{"compound": "Be1 P2 Sn1", "space_group": "I-42d, #122", "method": "the study of doping limits (r2SCAN+rVV10, against HSE06's band edges)", "p-type Fermi level limit above Ev [eV]": -0.09, "n-type doping limit below the conduction band minimum [eV]": -0.01}
{"compound": "B1 F5 Ni1", "space_group": "P-1, #2", "method": "r2SCAN+U+rVV10", "compression modulus [GPa]": 33}
{"compound": "As2 Ca6 Cd2 S5", "space_group": "R-3m, #166", "method": "r2SCAN+rVV10", "D_calc [g/cm³]": 3.68, "formation energy ΔEcp relative to the most competing phases [meV atom⁻¹]": 36, "atomization energy per atom [eV per atom]": 4.36}
{"compound": "Cr2MnC2", "space_group": "Pnma", "method": "r2SCAN", "largest atomic magnetic moment [μ_B]": 2.75, "μ0M [T]": 0.00, "magnitude of the spin polarization at the Fermi level [%]": 0.00, "energy gain of the FM state over the most stable alternative spin configuration [meV per magnetic atom]": -35}
{"compound": "Nb2 S4 Sb3", "space_group": "P2_1/m, #11", "system": "(001) slab", "method": "r2SCAN+D4", "surface formation energy [J m⁻²]": 0.19}
{"compound": "Mn5O6(TeO3)2", "space_group": "P-1", "method": "r2SCAN+U+rVV10", "magnetic moment per atom [μB per atom]": 0.00}
{"compound": "Ga2 N1 Sc6", "space_group": "Fm-3m, #225", "method": "r2SCAN", "D_calc [g/cm³]": 4.16, "formation energy ΔEcp relative to the most competing phases [meV atom⁻¹]": 67, "atomization energy per atom [eV per atom]": 4.68, "density of states at the Fermi energy [per eV per atom]": 0.88}
{"compound": "Ag1 Te1", "space_group": "Pmmn, #59", "method": "r2SCAN+D4", "magnetic moment per atom [μB per atom]": 0.00}
{"compound": "selenium monosulfide", "space_group": "P3_221, #154", "method": "r2SCAN", "formation enthalpy [eV per atom]": 0.05}
{"compound": "Al1 Nb1 Pt1", "space_group": "P6_3/mmc, #194", "system": "(11-20) slab", "method": "r2SCAN", "electron work function [eV]": 4.85}
{"compound": "As4S6", "space_group": "Fd-3m", "system": "(311) surface", "method": "r2SCAN+rVV10", "surface formation energy [J m⁻²]": 0.09}
{"compound": "Ir2 Mg2 Ni1 Si1", "space_group": "Cmcm, #63", "system": "neutral point defect V(Mg), under magnesium-rich conditions", "method": "r2SCAN", "formation energy E_f [eV]": 2.42}
{"compound": "Nb1 O13 Ta1 Ti4", "space_group": "P2/m, #10", "method": "HSE06", "calculated VBM–CBM gap [eV]": 3.60}
{"compound": "Hf1 La2 Ni1 O6", "space_group": "P2_1/c, #14", "system": "(010) slab, against: Si", "method": "HSE06, as a correction to r2SCAN+U+rVV10", "remark": "about 1.2 eV less on a face of like energy", "HSE06 ionisation potential (IP) [eV]": 6.52, "HSE06 electron affinity [eV]": 0.98}
{"compound": "As24 Gd1 Ge16 Li1 P8 Zn14", "space_group": "P1, #1", "method": "r2SCAN", "formation enthalpy [eV per atom]": -0.25}
{"compound": "Pt1 Se4", "space_group": "P2_1/c, #14", "method": "rev-vdW-DF2", "formation enthalpy [eV per atom]": -0.17}
{"compound": "Ag3 Ta1 Te4", "space_group": "P-43m, #215", "method": "SCAN", "D_calc [g/cm³]": 6.58}
{"compound": "BaCeO2(O2)", "space_group": "P42/mmc", "method": "r2SCAN", "compression modulus [GPa]": 121}
{"compound": "GdBi11Ge12Te36", "space_group": "C2", "method": "r2SCAN+rVV10", "shear modulus μ [GPa]": 13, "elastic modulus (E) [GPa]": 33}
{"compound": "Ca1 Ge1 Lu2 Rh2 Si2", "space_group": "Cmcm, #63", "system": "point defect He(i)", "method": "r2SCAN", "binding energy of a single interstitial He atom [eV]": -1.28, "effective volume of one added helium atom [Å³]": 4.6, "total magnetic moment of the cell with one extra He atom relative to the pristine cell [μ_B]": 0.00}
{"compound": "Tc3 Ti1 V2", "space_group": "P-3m1, #164", "method": "r2SCAN", "D_calc [g/cm³]": 8.79, "formation energy ΔEcp relative to the most competing phases [meV atom⁻¹]": 4, "atomization energy per atom [eV per atom]": 5.96, "density of states at the Fermi energy [per eV per atom]": 0.65}
{"compound": "Ba2PdPb", "space_group": "P21/m", "system": "(001) surface", "method": "PBEsol", "electron work function [eV]": 1.92}
{"compound": "Al6 Ge1 O48 Si16 Tc1", "space_group": "P1, #1", "method": "r2SCAN+rVV10", "formation enthalpy [eV per atom]": -2.81}
{"compound": "Se4 Sn3 Sr1", "space_group": "Pm, #6", "method": "r2SCAN+rVV10", "cell volume per atom [A^3/atom]": 27.9}